Calculated properties

According to PBE+D3(BJ), rhombohedral NaGaSSe (R3m) has a density of 3.595 g/cm³, a mean distance to the nearest neighbour of 2.605 Å, a lattice constant a of 3.504 Å, a lattice constant c of 26.55 Å and a mean distance from the Na site to its 4 nearest neighbours of 2.891 Å.
At the DFT-PBEsol level, tetragonal TiIrCo₂ (P4/mmm) shows a formation energy of -0.45 eV per atom.